Computed values

Q: What does r2SCAN with HSE06 band edges give for an In$_{\mathrm{Al}}$ center in ordered CuIn$_{0.5}$Al$_{0.5}$Se$_{2}$ in I$\bar{4}$, No. 82 (under the most favorable growth conditions for the defect)?
A: The formation energy (E$_{F}$ = E$_{g}$/2) is 0.07 eV.

Q: What does r2SCAN+rVV10 with HSE06 band edges give for Al on Ge's site in beta-GeS2 in P21/c (site 4e at 0.17 0.69 0.78, in the growth that favours it most)?
A: The formation energy (E$_{F}$ = E$_{g}$/2) is 0.40 eV.